First-principles data

Crystal	System	Method	Remark	Ionization potential [eV]
SSeSi	2D sheet, parallel-stacked bilayer, Se on top of S	r2SCAN+D3(BJ)	doubtful	6.26